First-principles data

formula; symmetry; method; result
orthorhombic ZrNiB₄; Pbam; r2SCAN; "ε_2 at 0.5 eV excluding the intraband (Drude) term 67; ε_2 at 0.75 eV excluding the intraband (Drude) term 42; ε_2 at 1 eV excluding the intraband (Drude) term 29; ε_2 at 1.25 eV excluding the intraband (Drude) term 25; ε_2 at 1.5 eV excluding the intraband (Drude) term 20; ε_2 at 2 eV excluding the intraband (Drude) term 15"
In8Sn2Bi; C2/m; r2SCAN; "ε_2 at 3 eV excluding the intraband (Drude) term 7.1; ε_2 at 5 eV excluding the intraband (Drude) term 1.8"